Crystal & Space group & Case & Method & Remark & Result \\
\hline
Li$_2$Ta$_2$SeTe$_3$ & #156 & under 2 GPa pressure & PBEsol & - & harmonic mean of the directional hole effective masses 0.797 mₑ \\
POCl$_3$ & #31 & under 1.5 GPa pressure & B3LYP & - & calculated energy gap 6.7 eV \\
RbNa$_5$As$_2$ & #71 & +0.5% (010) biaxial strain & HSE06 & - & unit-cell parameter a 5.014 Å; cell length b 8.931 Å; lattice parameter c 11.54 Å; density 2.251 g cm⁻³; mean nearest-neighbour distance 3.022 Å; minimum first-shell distance around Rb 3.818 Å \\
CoAuSn & #139 & - & r2SCAN & - & cell volume per atom 17 Å³ per atom \\
hexagonal bromide of Millon's base & - & - & HSE06 & - & average electron effective mass 0.29 mₑ \\
WCo$_3$ & #166 & - & r2SCAN & - & net spin moment 0.4 μB/atom \\
MgSn$_3$N & #221 & - & LDA & - & electronic DOS in a window of about ±0.2 eV centered on the Fermi energy 0.885 states/eV per atom \\
Mn$_3$CoAl$_4$ & #123 & - & MACE-MPA-0 (machine-learned potential) & without LO-TO splitting & highest phonon wavenumber at q = 0 (without LO–TO splitting) 320 cm-1 \\